Simulation summary

| compound | case | theory | remark | result |
|---|---|---|---|---|
| two-atom system of uncharged C and Mo in free space | lowest electronic state found, head-on collision, by centre-of-mass energy | scalar-relativistic PBE0 | not checked against measurements | r$_{min}$ at 1 eV 1.287 Å; r$_{min}$ at 3 eV 1.246 Å; r$_{min}$ at 10 eV 1.148 Å; r$_{min}$ at 30 eV 1.004 Å; r$_{min}$ at 100 eV 0.807 Å; r$_{min}$ at 300 eV 0.605 Å |
| two-atom system of uncharged P and Ag in free space | lowest electronic state found, head-on collision, by centre-of-mass energy | scalar-relativistic PBE0 | not checked against measurements | r$_{min}$ at 1 eV 1.797 Å; r$_{min}$ at 3 eV 1.690 Å; r$_{min}$ at 10 eV 1.496 Å; r$_{min}$ at 30 eV 1.267 Å; r$_{min}$ at 100 eV 1.009 Å; r$_{min}$ at 300 eV 0.788 Å |
| two-atom system of uncharged Al and Sr in free space | lowest electronic state found, head-on collision, by centre-of-mass energy | scalar-relativistic Hartree-Fock | not checked against measurements | r$_{min}$ at 1000 eV 0.506 Å; r$_{min}$ at 3000 eV 0.3297 Å |
| an isolated pair of neutral Sn and Hg atoms | lowest electronic state found, head-on collision, by centre-of-mass energy | scalar-relativistic PBE0 | not checked against measurements | r$_{min}$ at 1 eV 2.225 Å; r$_{min}$ at 3 eV 2.056 Å; r$_{min}$ at 10 eV 1.813 Å; r$_{min}$ at 30 eV 1.564 Å; r$_{min}$ at 100 eV 1.284 Å; r$_{min}$ at 300 eV 1.026 Å |